DFT results

1. ordered PtGe₀.₃₇₅Si₀.₆₂₅ in No. 8: PET-OMat-S (machine-learned potential) lowest optical phonon frequency at Γ (imaginary shown as negative) -30.78 cm-1
2. ordered Sn₀.₂₅Ge₀.₇₅O₂ in No. 3: DFT-PBEsol lowest optical phonon frequency at Γ (imaginary shown as negative) 160.4 cm-1, one-third of the trace of the high-frequency dielectric tensor 4.656, directionally averaged long-wavelength refractive index 2.158
3. LaYAl2O6 in R32, +2.4% uniaxial strain along [11-20]: r²SCAN+D3(BJ) (remark: doubtful: the cells may differ in a second way, such as a distortion that only some of them made, so their differences needn't come from the stated change) lowest optical phonon frequency at Γ (imaginary shown as negative) -78.88 cm-1, one-third of the trace of the high-frequency dielectric tensor 4.153
4. RuNi in P4/mmm: DFT-PBE lowest optical phonon frequency at Γ (imaginary shown as negative) 177.1 cm-1
5. Sc₃YAlN₅ in No. 160: DFT-PBE lowest optical phonon frequency at Γ (imaginary shown as negative) 109.1 cm-1
6. zinc blende MnN in No. 216, -2% biaxial strain in the (110) plane: DFT-PBEsol lowest optical phonon frequency at Γ (imaginary shown as negative) 508.3 cm-1
7. ordered In₀.₅Ga₀.₅Sb in No. 156: PET-OMat-S (machine-learned potential) lowest optical phonon frequency at Γ (imaginary shown as negative) 32.06 cm-1
8. ordered Sn₀.₃₁₂₅Ge₀.₄₃₇₅Si₀.₂₅ in No. 156: PET-OMAD-S (machine-learned potential) lowest optical phonon frequency at Γ (imaginary shown as negative) 22.52 cm-1
9. CaGaAl₂As in No. 156: DFT-PBE lowest optical phonon frequency at Γ (imaginary shown as negative) 73.09 cm-1
10. InAlCuO₄ in No. 160: DFT-PBE lowest optical phonon frequency at Γ (imaginary shown as negative) 96.42 cm-1
11. Li₂NiAs₂ in No. 63: MACE-MPA-0 (machine-learned potential) lowest optical phonon frequency at Γ (imaginary shown as negative) 61.38 cm-1
12. LaGe₂TaO₈ in No. 119: MACE-MPA-0 (machine-learned potential) lowest optical phonon frequency at Γ (imaginary shown as negative) 83.62 cm-1
13. ordered Sn₀.₅Ge₀.₅S in No. 31: rVV10 lowest optical phonon frequency at Γ (imaginary shown as negative) 40.28 cm-1
14. CuGaBr₄ in No. 12: DFT (LDA) lowest optical phonon frequency at Γ (imaginary shown as negative) 52.40 cm-1
15. 2H-LiNbS2 in P63/mmc, -3.6% uniaxial strain along [11-20]: DFT-PBE lowest optical phonon frequency at Γ (imaginary shown as negative) 56.07 cm-1
16. La₂AsO₂ in No. 139: MACE-MPA-0 (machine-learned potential) lowest optical phonon frequency at Γ (imaginary shown as negative) -34.57 cm-1